First-principles data

optPBE-vdW predicts that Ti3MoAlCo in Amm2 (remark: doubtful: it includes the strain energy of another functional's geometry) has an energy relative to the composition-weighted average of Ti₃MoAl₂ and Ti₃MoCo₂ in their Cmmm forms of 44.88 meV atom⁻¹.

HSE predicts that a (100)-oriented PtCoZr₄ surface in I422, No. 97 (6.5 Å film) has a vacuum work function of 2.92 eV.

r²SCAN gives the (110) surface of MgHfPtPd in F-43m (11.4 Å film) a specific surface energy of 1.49 J/m^2.

rSCAN predicts that a W substitutional on Ti in Al₄CuTi in I4/mmm, No. 139 (1 in 4) has a DOS within ~0.4 eV of EF of 0.557 states/eV per atom.